| formula | symmetry | functional | maximum M_2 (longitudinal acoustic mode) [10⁻¹⁵ s³/kg] | largest Brillouin scattering figure of merit n⁷p²/ρv [10⁻⁹ m² s/kg] | mean refractive index change per unit pressure [10⁻³ per GPa] | maximum stress-optic constant C [per TPa] |
|---|---|---|---|---|---|---|
| MgN₂Ti | R3̄m | r²SCAN+rVV10 | 1.18 | 380 | -0.84 | 6.37 |